Simulation summary

PtAgCu₃ (space group No. 160), +2.4% isotropic strain within the (112̄0) plane / MACE-MPA-0 (machine-learned potential) / mean atomic volume: 14.5 Å³/atom
MnCoSn (space group No. 194) / GGA-PBEsol / ΔE_f: 0.01 eV atom⁻¹
WS₂ (space group No. 194), uniaxial [112̄0] strain of +1% / PBE0 / theoretical bandgap energy: 2.13 eV; vs expt.: unstrained WS2 (2H, P63/mmc): band gap = 1.3 eV (bulk)
InBSb₂ (space group No. 156), -1.6% isotropic strain within the (112̄0) plane / MACE-MPA-0 (machine-learned potential) / strain energy: 3.851 meV atom⁻¹ / half-trace of the in-plane stress tensor (compression negative): -1.491 GPa
Sr₂Pd₂In (space group No. 15), +3% isotropic strain within the (100) plane / r²SCAN / longest In–X distance (X = first-shell neighbor): 2.796 Å / ε_zz (z normal to the (100) plane): -2.821 %
Ca₂ZrTiO₆ (space group No. 87) / GGA-PBEsol / mean atomic volume: 12.0 Å³/atom
CdSO4 (space group Cmcm) / HSE06@PBE / theoretical bandgap energy: 5.18 eV
AgCu2Co (space group P-6m2) / PET-OMat-S (machine-learned potential) / bulk modulus B_0: 132 GPa
perovskite KNiF₃ (space group No. 221) / HSE06 (remark: doubtful) / theoretical bandgap energy: 0.00 eV; vs expt.: band gap = 6.2 eV (cubic perovskite, approximate value)
GaAlN₂ (space group No. 166) / GGA-PBEsol / static relative permittivity: 30.1
Cs2CdSnBr5Cl (space group Amm2), at 4 GPa / HSE06@PBE / theoretical bandgap energy: 0.62 eV
Pt₅SSe₆Te₃ (space group No. 156) / rev-vdW-DF2 / average DOS within approximately ±0.4 eV of the Fermi level: 0.362 states/eV per atom